At the DFT-r2SCAN level, LaMg5Pd2 [Immm, No. 71] shows a plasma frequency of 4.85 eV, a rms Fermi velocity of 5.86 ×10⁵ m/s, a resistivity times mean free path of 13.4 ×10⁻¹⁶ Ω m², a lowest plasma frequency of 4.36 eV, a highest plasma frequency of 5.18 eV and a resistivity times mean free path along best axis of 11.3 ×10⁻¹⁶ Ω m².

At the DFT-r2SCAN level, Y2AlSi [Pmc21, No. 26] shows a plasma frequency of 2.29 eV, a rms Fermi velocity of 3.61 ×10⁵ m/s, a resistivity times mean free path of 35.8 ×10⁻¹⁶ Ω m², a lowest plasma frequency of 0.85 eV, a highest plasma frequency of 3.74 eV and a resistivity times mean free path along best axis of 14.4 ×10⁻¹⁶ Ω m².